## YSc2BN4 (I4/mmm)
PET-OMAD-S (machine-learned potential) results
formation energy per atom: -1.10 eV per atom

## CuSe (cupric selenide) (P6_3mc, no. 186)
rev-vdW-DF2 results
DOS near EF (about ±0.2 eV): 0.761 states/eV per atom
average Fermi velocity: 4.738 10⁵ m/s
relative energy E_rel (reference: P63/mmc structure): 13.70 meV atom⁻¹